First-principles data

diamond cubic silicon, Cr on a lattice site, charge -1, spin 3/2, about C3v symmetry, nucleus: Si with 3 Si at 2.32 Å and 1 Cr at 2.43 Å, 2.43 Å from the atom with the most spin by PBEsol on HSE06 geometries (remark: the isotropic part lacks core polarization) → isotropic hyperfine constant a(²⁹Si) 30.4 MHz, A_dip(²⁹Si) (A∥ = A_iso + 2A_dip) 0.97 MHz